Q: What does VASP (PBE) give for Ag deposited on Pd(100) at 425 K and 100 ML/s?
A: The step-descent barrier is 0.469 eV, the log₁₀ of the island number density in cm⁻² is 12.63, the exposed seed fraction at a nominal coverage of 1 ML is 13.7 % and the fraction of atoms exchanged into the seed layer is 0.0 %.